Computed values

DFT (LDA) gives KNbO3 perovskite ((110) film at 0% biaxial strain, space group R3m, pseudocubic axes a ≤ b) (remark: not checked against measurements; one mode may be slightly unstable) a mean polar displacement of Nb along a of 0.080 Å, a mean polar displacement of Nb along b of 0.079 Å and a mean polar displacement of Nb along c of 0.079 Å.